Compound	Space group	Method	Calculated E_gap [eV]	experiment
KGaTe2	I4/mcm	HSE06	1.36	-
CuAu-ordered copper gallium disulfide	P-4m2	r2SCAN+rVV10	0.92	CuGaS2 (chalcopyrite, I-42d): band gap 2.5 eV